DFT results

Within HSE06 on r2SCAN geometries, an O atom (bonded to 3 In and 1 Zn; 3.33 Å from the defect) at an O vacancy (charge +2; the missing O was bonded to 2 In and 2 Zn; nearest metals In at 2.1 Å, Zn at 2.4 Å, In at 2.6 Å, Zn at 2.8 Å and Zn at 2.8 Å) in amorphous In-Ga-Zn oxide (In:Ga:Zn = 5:1:3) (remark: such values missed their lab check; a learned potential made the glass; includes a lasting rearrangement of the glass) is found to have a ¹⁷O C_Q of -2.01 MHz. An O atom (bonded to 1 In and 4 Zn; 3.11 Å from the defect) at an O vacancy with one H 3.9 Å away (charge -1; as H on metal; the missing O was bonded to 1 In and 3 Zn; the metals nearest to the vacant site are Zn at 1.5 Å, Zn at 1.7 Å, Zn at 1.8 Å, Zn at 2.6 Å and Zn at 2.9 Å) in amorphous In-Zn-O with In:Zn = 1:3 was studied in HSE06 on r2SCAN geometries (remark: such values missed their lab check; a learned potential made the glass; metals trap two of the electrons, and in HSE06 such forms are almost never as stable as charge +1), where its ¹⁷O C_Q equals 2.06 MHz. An O atom (bonded to 4 In at 2.08 to 2.32 Å) in amorphous In-Ga-O with In:Ga = 2:1 (non-defective cell, melt-quench realization 3) was studied in HSE06 on r2SCAN geometries (remark: such values missed their lab check; a learned potential made the glass), where its ¹⁷O C_Q equals -0.69 MHz. An O atom (bonded to 2 In and 2 Zn; 2.74 Å from the defect) at interstitial H (charge -1; as H on metal; nearest metals In at 1.8 Å, In at 2.1 Å, Zn at 2.2 Å, Zn at 2.4 Å and Zn at 3.2 Å) in amorphous In-Ga-Zn oxide (In:Ga:Zn = 1:1:4) was studied in HSE06 on r2SCAN geometries (remark: such values missed their lab check; a learned potential made the glass; usually not the lowest form at this charge; the sign means little, as η is near 1), where its ¹⁷O C_Q equals 1.51 MHz. An O atom (bonded to 4 In; 3.30 Å from the defect) at an O vacancy (charge +2; the missing O was bonded to 3 In and 2 Zn; nearest metals In at 2.3 Å, Zn at 2.5 Å, In at 2.5 Å, Zn at 2.5 Å and In at 2.6 Å) in amorphous InGaZnO_x (In/Ga/Zn molar ratio 4/1/1) was studied in LAK on r2SCAN geometries (remark: such values missed their lab check; a learned potential made the glass; includes a lasting rearrangement of the glass), where its ¹⁷O C_Q equals -2.01 MHz. An O atom (bonded to 4 Zn; 3.53 Å from the defect) at an O vacancy (charge 0; the missing O was bonded to 1 In, 1 Ga and 2 Zn; nearest metals Zn at 1.8 Å, In at 1.9 Å, Zn at 1.9 Å, Ga at 2.5 Å and Zn at 3.4 Å) in amorphous In-Ga-Zn oxide (In:Ga:Zn = 1:1:2) was studied in HSE06 on r2SCAN geometries (remark: such values missed their lab check; a learned potential made the glass; the sign means little, as η is near 1), where its ¹⁷O C_Q equals 0.65 MHz. An O atom (bonded to 3 Ga; to 4 Ga without the defect; 3.97 Å from the defect) at an O vacancy holding two H (charge +2; as one H on metal and a hydroxyl; the missing O was bonded to 2 Ga and 1 Zn; nearest metals Ga at 1.7 Å, Zn at 2.0 Å, Ga at 2.5 Å, Zn at 2.9 Å and Ga at 3.1 Å) in amorphous Ga-Zn oxide (Ga:Zn = 2:1) was studied in DFT (r2SCAN) (remark: such values missed their lab check; a learned potential made the glass; includes a lasting rearrangement of the glass), where its ¹⁷O C_Q equals 5.51 MHz and its EFG tensor asymmetry equals 0.34. Within DFT (r2SCAN), an O atom (bonded to 1 In, 1 Ga and 1 Zn; 3.42 Å from the defect) at an O vacancy holding one H (charge -1; as H on metal; the missing O was bonded to 1 In, 1 Ga and 1 Zn; nearest metals Ga at 1.6 Å, In at 1.9 Å, Zn at 1.9 Å, Ga at 3.2 Å and In at 3.5 Å) in amorphous InGaZnO4 generated with a cooling rate of 3 K/ps (remark: such values missed their lab check; a learned potential made the glass; metals trap two of the electrons, and in HSE06 such forms are almost never as stable as charge +1; includes a lasting rearrangement of the glass; the sign means little, as η is near 1) is found to have a ¹⁷O C_Q of 3.03 MHz and an EFG tensor asymmetry of 1. Within DFT (r2SCAN), an O atom (bonded to 2 In and 2 Zn; 2.59 Å from the defect) at interstitial H (charge -1; as a hydroxyl; nearest metals Zn at 2.4 Å, Ga at 2.4 Å, In at 2.7 Å, Zn at 2.8 Å and Zn at 2.8 Å) in amorphous InGaZnO_x (In/Ga/Zn molar ratio 1/3/2) (remark: such values missed their lab check; a learned potential made the glass; metals trap two of the electrons, and in HSE06 such forms are almost never as stable as charge +1) is found to have a ¹⁷O C_Q of 1.68 MHz and an EFG tensor asymmetry of 0.77. Within LAK on r2SCAN geometries, an O atom (bonded to 2 In and 1 Ga; 2.79 Å from the defect) at an O vacancy holding one H (charge -1; as H on metal; the missing O was bonded to 2 In and 1 Ga; nearest metals Ga at 1.9 Å, In at 2.3 Å, In at 2.3 Å, In at 3.3 Å and In at 3.5 Å) in amorphous InGaZnO_x (In/Ga/Zn molar ratio 3/2/1) (remark: such values missed their lab check; a learned potential made the glass; it may ionize in a larger cell; metals trap two of the electrons, and in HSE06 such forms are almost never as stable as charge +1) is found to have a ¹⁷O C_Q of 4.30 MHz. Within LAK on r2SCAN geometries, an O atom (bonded to 3 Zn; to 4 Zn without the defect; 3.97 Å from the defect) at interstitial H (charge +1; as a hydroxyl; nearest metals Zn at 2.4 Å, Zn at 2.4 Å, Zn at 2.5 Å, Ga at 2.6 Å and Zn at 2.6 Å) in amorphous InGaZnO_x (In/Ga/Zn molar ratio 1/3/6) (remark: such values missed their lab check; a learned potential made the glass) is found to have a ¹⁷O C_Q of 2.61 MHz. Within HSE06 on r2SCAN geometries, an O atom (bonded to 1 Ga and 2 Zn at 1.80 to 1.93 Å) in amorphous In-Ga-Zn oxide (In:Ga:Zn = 1:2:1) (defect-free, quenched sample 6) (remark: such values missed their lab check; a learned potential made the glass) is found to have a ¹⁷O C_Q of 5.32 MHz. An O atom (bonded to 4 Zn; 3.11 Å from the defect) at an O vacancy holding one H (charge +1; as H on metal; the missing O was bonded to 4 Zn; nearest metals Zn at 1.9 Å, Zn at 2.0 Å, Zn at 2.1 Å, Zn at 3.1 Å and Zn at 3.1 Å) in amorphous In-Zn-O with In:Zn = 1:5 was studied in HSE06 on r2SCAN geometries (remark: such values missed their lab check; a learned potential made the glass), where its ¹⁷O C_Q equals 3.57 MHz. An O atom (bonded to 3 Ga; 2.52 Å from the defect) at interstitial H (charge -1; as H on metal; nearest metals Ga at 1.6 Å, Ga at 2.3 Å, Ga at 3.0 Å, Ga at 3.1 Å and Ga at 3.2 Å) in amorphous form of Ga2O3 was studied in LAK on r2SCAN geometries (remark: such values missed their lab check; a learned potential made the glass; usually not the lowest form at this charge), where its ¹⁷O C_Q equals 5.87 MHz. An O atom (bonded to 1 Ga and 3 Zn; to 1 Ga and 2 Zn without the defect; 2.97 Å from the defect) at an O vacancy (charge 0; the missing O was bonded to 1 Ga and 2 Zn; nearest metals Zn at 1.3 Å, Ga at 1.6 Å, Zn at 1.7 Å, Zn at 3.4 Å and Ga at 3.5 Å) in amorphous Ga-Zn-O with Ga:Zn = 1:2 was studied in DFT (r2SCAN) (remark: such values missed their lab check; a learned potential made the glass), where its ¹⁷O C_Q equals -3.28 MHz and its EFG tensor asymmetry equals 0.43. An O atom (neighbours In at 2.04 Å (which has 4 O), In at 2.12 Å (5 O), In at 2.15 Å (5 O); 2.58 Å from the defect) at an O vacancy (charge +2; the missing O was bonded to 3 In; nearest metals In at 2.4 Å, In at 2.5 Å, In at 3.0 Å, Zn at 3.1 Å and In at 3.2 Å) in amorphous In-Ga-Zn oxide (In:Ga:Zn = 3:1:1) was studied in LAK on r2SCAN geometries (remark: such values missed their lab check; a learned potential made the glass), where its ¹⁷O C_Q equals 5.05 MHz and its EFG tensor asymmetry equals 0.19. Within DFT (r2SCAN), an O atom (bonded to 1 Ga and 2 Zn; 3.14 Å from the defect) at interstitial H (charge +1; as a hydroxyl; nearest metals Ga at 2.4 Å, Ga at 2.6 Å, Ga at 2.8 Å, In at 3.1 Å and Zn at 3.1 Å) in amorphous InGaZnO_x (In/Ga/Zn molar ratio 2/1/1) (remark: such values missed their lab check; a learned potential made the glass) is found to have a ¹⁷O C_Q of 5.21 MHz and an EFG tensor asymmetry of 0.40. Within DFT (r2SCAN), an O atom (bonded to 4 In at 2.14 to 2.36 Å) in amorphous In-Ga-Zn oxide (In:Ga:Zn = 2:3:1) (defect-free, quenched sample 4) (remark: such values missed their lab check; a learned potential made the glass; the sign means little, as η is near 1) is found to have a ¹⁷O C_Q of 2.51 MHz and an EFG tensor asymmetry of 0.95. Within HSE06 on r2SCAN geometries, an O atom (bonded to 3 In and 1 Zn; 3.58 Å from the defect) at an O vacancy (charge 0; the missing O was bonded to 3 In and 1 Ga; nearest metals In at 1.5 Å, Ga at 1.8 Å, In at 2.3 Å, In at 2.4 Å and Zn at 3.0 Å) in amorphous In-Ga-Zn oxide (In:Ga:Zn = 3:1:2) (remark: such values missed their lab check; a learned potential made the glass; it may ionize in a larger cell) is found to have a ¹⁷O C_Q of -3.68 MHz. Within HSE06 on r2SCAN geometries, an O atom (bonded to 1 In and 4 Zn; 3.70 Å from the defect) at interstitial H (charge +1; as a hydroxyl; nearest metals Zn at 2.4 Å, Zn at 2.5 Å, Zn at 2.6 Å, Ga at 2.9 Å and Zn at 3.2 Å) in amorphous InGaZnO_x (In/Ga/Zn molar ratio 2/1/3) (remark: such values missed their lab check; a learned potential made the glass; includes a lasting rearrangement of the glass; the sign means little, as η is near 1) is found to have a ¹⁷O C_Q of 1.19 MHz. An O atom (bonded to 1 In and 2 Ga; 3.91 Å from the defect) at interstitial H (charge +1; as a hydroxyl; nearest metals Ga at 2.4 Å, Ga at 2.6 Å, Ga at 2.7 Å, In at 2.8 Å and In at 2.9 Å) in amorphous In-Ga-O with In:Ga = 1:5 was studied in HSE06 on r2SCAN geometries (remark: such values missed their lab check; a learned potential made the glass), where its ¹⁷O C_Q equals 4.09 MHz. Within LAK on r2SCAN geometries, an O atom (bonded to 2 In and 2 Zn; 1.84 Å from the defect) at interstitial H (charge +1; as a hydroxyl; nearest metals In at 2.4 Å, Zn at 2.4 Å, In at 2.7 Å, Zn at 2.7 Å and In at 2.7 Å) in amorphous In-Zn-O with In:Zn = 1:1 (remark: such values missed their lab check; a learned potential made the glass) is found to have a ¹⁷O C_Q of -2.37 MHz. An O atom (bonded to 2 In and 2 Ga; 2.85 Å from the defect) at an O vacancy (charge 0; the missing O was bonded to 3 In and 1 Ga; nearest metals Ga at 1.5 Å, In at 2.0 Å, In at 2.4 Å, In at 2.5 Å and Ga at 3.5 Å) in amorphous In-Ga-O with In:Ga = 1:1 was studied in HSE06 on r2SCAN geometries (remark: such values missed their lab check; a learned potential made the glass), where its ¹⁷O C_Q equals -3.24 MHz. Within HSE06 on r2SCAN geometries, an O atom (bonded to 3 Ga and 1 Zn; 3.07 Å from the defect) at an O vacancy holding one H (charge -1; as H on metal; the missing O was bonded to 2 Ga; nearest metals Ga at 1.9 Å, Ga at 2.3 Å, Zn at 2.6 Å, Ga at 2.9 Å and Zn at 3.0 Å) in amorphous InGaZnO_x (In/Ga/Zn molar ratio 1/4/1) (remark: such values missed their lab check; a learned potential made the glass; metals trap two of the electrons, and in HSE06 such forms are almost never as stable as charge +1) is found to have a ¹⁷O C_Q of -1.43 MHz. Within HSE06 on r2SCAN geometries, an O atom (bonded to 1 Ga and 3 Zn; 3.35 Å from the defect) at interstitial H (charge -1; as a hydroxyl; nearest metals Zn at 2.4 Å, Zn at 2.6 Å, Zn at 2.7 Å, Zn at 2.7 Å and Zn at 2.7 Å) in amorphous Ga-Zn oxide (Ga:Zn = 1:5) (remark: such values missed their lab check; a learned potential made the glass; metals trap two of the electrons, and in HSE06 such forms are almost never as stable as charge +1; includes a lasting rearrangement of the glass; the sign means little, as η is near 1) is found to have a ¹⁷O C_Q of -1.95 MHz. Within DFT (r2SCAN), an O atom (bonded to 2 In and 2 Zn; 3.42 Å from the defect) at an O vacancy holding two H (charge 0; as two H on metals; the missing O was bonded to 2 In and 1 Zn; nearest metals Zn at 1.8 Å, In at 1.9 Å, In at 2.4 Å, In at 3.1 Å and Zn at 3.6 Å) in amorphous In-Zn-O with In:Zn = 1:2 (remark: such values missed their lab check; a learned potential made the glass) is found to have a ¹⁷O C_Q of 1.45 MHz and an EFG tensor asymmetry of 0.58. Within LAK on r2SCAN geometries, an O atom (neighbours Ga at 1.79 Å (which has 4 O), Ga at 1.91 Å (5 O), In at 2.11 Å (5 O), In at 2.51 Å (6 O); 2.61 Å from the defect) at interstitial H (charge -1; as H on metal; nearest metals Ga at 1.6 Å, In at 2.5 Å, Ga at 2.7 Å, Ga at 2.8 Å and In at 3.5 Å) in amorphous In-Ga-O with In:Ga = 1:2 (remark: such values missed their lab check; a learned potential made the glass; usually not the lowest form at this charge; includes a lasting rearrangement of the glass) is found to have a ¹⁷O C_Q of 2.81 MHz and an EFG tensor asymmetry of 0.77. An O atom (bonded to 2 Ga and 2 Zn at 1.96 to 2.07 Å) in amorphous Ga-Zn-O with Ga:Zn = 5:1 (non-defective cell, melt-quench realization 4) was studied in HSE06 on r2SCAN geometries (remark: such values missed their lab check; a learned potential made the glass; the sign means little, as η is near 1), where its ¹⁷O C_Q equals -1.98 MHz. An O atom (bonded to 3 In at 2.06 to 2.22 Å) in amorphous In-Zn-O with In:Zn = 5:1 (non-defective cell, melt-quench realization 7) was studied in HSE06 on r2SCAN geometries (remark: such values missed their lab check; a learned potential made the glass), where its ¹⁷O C_Q equals 4.66 MHz. An O atom (bonded to 2 In, 1 Ga and 1 Zn; to 1 In, 1 Ga and 1 Zn without the defect; 2.97 Å from the defect) at an O vacancy holding one H (charge -1; as H on metal; the missing O was bonded to 1 In, 1 Ga and 1 Zn; nearest metals Ga at 1.8 Å, Zn at 2.5 Å, In at 2.6 Å, Zn at 3.0 Å and In at 3.5 Å) in amorphous In-Ga-Zn oxide (In:Ga:Zn = 4:2:3) was studied in LAK on r2SCAN geometries (remark: such values missed their lab check; a learned potential made the glass; it may ionize in a larger cell; metals trap two of the electrons, and in HSE06 such forms are almost never as stable as charge +1), where its ¹⁷O C_Q equals 2.38 MHz. Within HSE06 on r2SCAN geometries, an O atom (bonded to 2 In and 1 Zn at 1.88 to 2.09 Å) in amorphous In-Zn-O with In:Zn = 2:1 (non-defective cell, melt-quench realization 8) (remark: such values missed their lab check; a learned potential made the glass) is found to have a ¹⁷O C_Q of 4.37 MHz. Within HSE06 on r2SCAN geometries, an O atom (bonded to 2 In and 1 Ga; 3.40 Å from the defect) at an O vacancy (charge +2; the missing O was bonded to 2 In and 1 Ga; nearest metals Ga at 2.0 Å, In at 2.5 Å, In at 3.0 Å, In at 3.2 Å and Ga at 3.4 Å) in amorphous In-Ga-O with In:Ga = 3:1 (remark: such values missed their lab check; a learned potential made the glass; includes a lasting rearrangement of the glass) is found to have a ¹⁷O C_Q of 5.80 MHz.